Simulation summary

compound  system  method  remark  result
CoSi(100) with a mixed Co/Si surface termination, covered by an acac adlayer  1.17 nm² cell, acac: acetylacetonate  r2SCAN+rVV10//rev-vdW-DF2  not checked against measurements; the slab's lower magnetic state isn't used  E_f/adsorbate (mean) at 0.9 per nm², gas references CH4, H2O and H2 4.05 eV; E_f/adsorbate (mean) at 1.7 per nm², gas references CH4, H2O and H2 4.02 eV; E_f/adsorbate (mean) at 2.6 per nm², gas references CH4, H2O and H2 4.60 eV; E_f/adsorbate (mean) at 3.4 per nm², gas references CH4, H2O and H2 4.83 eV; E_f/adsorbate (mean) at 4.3 per nm², gas references CH4, H2O and H2 5.22 eV; E_f/adsorbate (mean) at 5.1 per nm², gas references CH4, H2O and H2 5.59 eV
an adlayer of NH on Si-terminated Mo5Si3(110)  1.01 nm² cell  optB88-vdW//rev-vdW-DF2  not checked against measurements; the surface itself rearranges; at best metastable in rev-vdW-DF2; lies above a mixture of thinner and denser layers in rev-vdW-DF2  adlayer formation energy per adsorbate at 17.9/nm², with gaseous NH3 and H2 as reference states -0.04 eV
layer of adsorbed SiH3 on Ni/Si-terminated NiSi(010) (lattice parameters b < a < c)  lateral cell area: 1.16 nm²  optB88-vdW//rev-vdW-DF2  not checked against measurements; at best metastable in rev-vdW-DF2  adlayer formation energy per adsorbate at 0.9/nm², with gaseous SiH4 and H2 as reference states -0.80 eV; adlayer formation energy per adsorbate at 2.6/nm², with gaseous SiH4 and H2 as reference states -0.81 eV; adlayer formation energy per adsorbate at 6.1/nm², with gaseous SiH4 and H2 as reference states -0.72 eV; adlayer formation energy per adsorbate at 7.8/nm², with gaseous SiH4 and H2 as reference states -0.49 eV
an adlayer of C2H5 on Cu(111)  0.9 nm² cell  r2SCAN+rVV10//rev-vdW-DF2  -  adlayer formation energy per adsorbate at 1.1/nm², with gaseous CH4 and H2 as reference states 1.57 eV; adlayer formation energy per adsorbate at 2.2/nm², with gaseous CH4 and H2 as reference states 1.59 eV; adlayer formation energy per adsorbate at 3.3/nm², with gaseous CH4 and H2 as reference states 1.58 eV; adlayer formation energy per adsorbate at 4.4/nm², with gaseous CH4 and H2 as reference states 1.56 eV; adlayer formation energy per adsorbate at 5.5/nm², with gaseous CH4 and H2 as reference states 1.60 eV; adlayer formation energy per adsorbate at 6.7/nm², with gaseous CH4 and H2 as reference states 1.69 eV